## perovskite CaNbO3
phonons alone in r²SCAN, at 300 K results
electron MFP at 300 K (r²SCAN, incl. SOC correction if any): 6.7 nm
phonon-limited electrical resistivity at 300 K: 23.20 μΩ cm